Simulation summary

When Au8Mn (space group I4/mmm) is calculated with r2SCAN (remark: metallic, and in good metals electrons carry most of the heat), the PBEsol Wiedemann-Franz electronic thermal conductivity κ_el at 300 K is 56 W m⁻¹ K⁻¹, the ratio of bulk modulus to shear modulus is 8.68, the longitudinal sound velocity is 3.12 km/s, the shear-wave speed c_s is 0.99 km/s, the average elastic wave velocity v_m is 1.12 km/s, the T_Debye is 129 K and the κ_L,min is 0.42 W m⁻¹ K⁻¹. We ran r2SCAN on Au4Pd2Sr (space group I4/mmm) (remark: metallic, and in good metals electrons carry most of the heat) and found that its electronic heat conductivity λ_e at 300 K by the Wiedemann–Franz–Lorenz law is 51 W m⁻¹ K⁻¹, its ratio of bulk modulus to shear modulus is 3.46, its longitudinal sound velocity is 3.45 km/s, its shear-wave speed c_s is 1.58 km/s, its average elastic wave velocity v_m is 1.78 km/s, its T_Debye is 198 K and its κ_L,min is 0.51 W m⁻¹ K⁻¹. When La3Ni4Si4 (space group Immm) is calculated with r2SCAN (remark: metallic, and in good metals electrons carry most of the heat), the electronic heat conductivity λ_e at 300 K by the Wiedemann–Franz–Lorenz law is 10 W m⁻¹ K⁻¹, the ratio of bulk modulus to shear modulus is 2.63, the longitudinal sound velocity is 5.14 km/s, the shear-wave speed c_s is 2.58 km/s, the average elastic wave velocity v_m is 2.90 km/s, the T_Debye is 326 K and the κ_L,min is 0.82 W m⁻¹ K⁻¹. We ran r2SCAN on Ga3PdRh2 (space group P4/mmm) (remark: metallic, and in good metals electrons carry most of the heat) and found that its PBEsol Wiedemann-Franz electronic thermal conductivity κ_el at 300 K is 28 W m⁻¹ K⁻¹, its ratio of bulk modulus to shear modulus is 3.67, its longitudinal sound velocity is 4.95 km/s, its shear-wave speed c_s is 2.22 km/s, its average elastic wave velocity v_m is 2.50 km/s, its T_Debye is 310 K and its κ_L,min is 0.90 W m⁻¹ K⁻¹. We ran r2SCAN on TaVC2 (space group R-3m) (remark: metallic, and in good metals electrons carry most of the heat) and found that its PBEsol Wiedemann-Franz electronic thermal conductivity κ_el at 300 K is 24 W m⁻¹ K⁻¹, its ratio of bulk modulus to shear modulus is 1.30, its longitudinal sound velocity is 7.49 km/s, its shear-wave speed c_s is 4.61 km/s, its average elastic wave velocity v_m is 5.09 km/s, its T_Debye is 700 K and its κ_L,min is 2.0 W m⁻¹ K⁻¹. We ran r2SCAN on Mg23La6As (space group Fm-3m) (remark: metallic, and in good metals electrons carry most of the heat) and found that its electronic heat conductivity λ_e at 300 K by the Wiedemann–Franz–Lorenz law is 6.6 W m⁻¹ K⁻¹, its ratio of bulk modulus to shear modulus is 1.79, its longitudinal sound velocity is 4.78 km/s, its shear-wave speed c_s is 2.70 km/s, its average elastic wave velocity v_m is 3.01 km/s, its T_Debye is 301 K and its κ_L,min is 0.64 W m⁻¹ K⁻¹. When ZrHfO (space group P21/c) is calculated with r2SCAN (remark: metallic, and in good metals electrons carry most of the heat), the electronic heat conductivity λ_e at 300 K by the Wiedemann–Franz–Lorenz law is 17 W m⁻¹ K⁻¹, the ratio of bulk modulus to shear modulus is 1.56, the longitudinal sound velocity is 5.63 km/s, the shear-wave speed c_s is 3.31 km/s, the average elastic wave velocity v_m is 3.67 km/s, the T_Debye is 437 K and the κ_L,min is 1.1 W m⁻¹ K⁻¹. We ran r2SCAN on Al3Mg (space group Pm-3m) (remark: metallic, and in good metals electrons carry most of the heat) and found that its electronic heat conductivity λ_e at 300 K by the Wiedemann–Franz–Lorenz law is 190 W m⁻¹ K⁻¹, its ratio of bulk modulus to shear modulus is 1.73, its longitudinal sound velocity is 7.25 km/s, its shear-wave speed c_s is 4.14 km/s, its average elastic wave velocity v_m is 4.60 km/s, its T_Debye is 530 K and its κ_L,min is 1.3 W m⁻¹ K⁻¹.